* KNaPuCl₆ (Cm): PET-OMat-S (machine-learned potential) (remark: doubtful: the cell and its end members may not have kept one structure) mixing energy relative to K₂PuCl₆ and Na₂PuCl₆ in the C2/m structure 9.992 meV/atom